r2SCAN+rVV10 gives rhombohedral ordered Mg<sub>0.5</sub>Cd<sub>0.5</sub>Te<sub>0.5</sub>Se<sub>0.5</sub> [R3m] a modulus of rigidity (G) of 15 GPa and an elastic modulus of 40 GPa.
r2SCAN+rVV10 predicts that Rb2BrCl5 [Pmc21] has a total magnetic moment per atom of 0.00 Bohr magnetons per atom.